The initial uptake of tricarbonyl(2,3-dimethylbutadiene)ruthenium after the inhibitor acetylacetone (enol) (100 Pa; a layer with a one-molecule gap in each cell wherever it stays) on bare Ru(0001) vs. methylated a-SiO2 as a SiOCH model (2.8 nm⁻² Si-CH3, 1.4 nm⁻² OH) (precursor partial pressure 10 Pa) was studied in transition-state theory on r2SCAN+rVV10 (no better than guessing on published processes) (remark: this method missed its lab check on sticking probabilities; first steps on ideal surfaces, not a film's selectivity; one patch of a glass that a learned potential made; the limits are for a further step that takes 1 s or no time; the slab may have a lower form; this approach missed its lab check on selectivity; uptake on Ru(0001) may be too high; uptake on SiOCH may be too low), where its lower bound on log10 of the ratio of uptake rates, Ru(0001) to SiOCH, at 250 °C equals 12.0, its lower bound on log10 of the ratio of uptake rates, Ru(0001) to SiOCH, at 350 °C equals 11.1, its log10(uptake rate on Ru(0001) / uptake rate on SiOCH) at 250 °C, upper limit equals 13.6 and its log10(uptake rate on Ru(0001) / uptake rate on SiOCH) at 350 °C, upper limit equals 13.7.